| Formula | System | Theory | WBI of the Si–Si bond to the leaving group | Intrinsic atomic orbital partial charge on the central silicon atom [e] | IAO partial charge of the leaving silicon atom [e] |
|---|---|---|---|---|---|
| first intermediate in the aqueous oxidation of the Si-Si bond of Si(OH)3-SiH2BH3⁻ (a cluster model of boron-doped silicon) by peracetic acid | 3 further explicit waters, etchant at 1 mol/L, multistep oxidation; at this point: adduct | ωB97M-V/SMD//B3LYP-D4 | 0.84 | 1.46 | 0.27 |